ZrSi5N8 in Pm; GLLB-SC; calculated band gap: 4.61 eV
ZrCe2O6 in P-3m1, -0.8% (0001) biaxial strain; hybrid DFT (HSE06); calculated band gap: 3.33 eV